Calculated properties

Task: estimate the r2SCAN (on a learned potential's structures, which DFT didn't relax again where its forces were small, with any size correction from that potential's own relaxations) result for Li₂U₃V₂O₁₅ (I4₁/amd) (remark: here with no correction for the supercell's size).
Answer: E_m (H_i, 3D) 1.24 eV

Q: What does r2SCAN (on a learned potential's structures, which DFT didn't relax again where its forces were small, with any size correction from that potential's own relaxations) give for PrPaO₄ (I4₁/amd) (ion: H, by: interstitial, directions: 3)?
A: The E_m (H_i, 3D) is 0.11 eV.

Task: estimate the r2SCAN+U (on a learned potential's structures, which DFT didn't relax again where its forces were small, with any size correction from that potential's own relaxations) result for CaFeO4 (I41/a) (ion: H, by: interstitial, directions: 3).
Answer: E_m (H_i, 3D) 0.6 eV

Q: What does r2SCAN (on a learned potential's structures, which DFT didn't relax again where its forces were small, with any size correction from that potential's own relaxations) give for Mg₅Zn₃O₈ (P4/mmm) (ion: H, by: interstitial, directions: 3)?
A: The E_m (H_i, 3D) is 0.56 eV.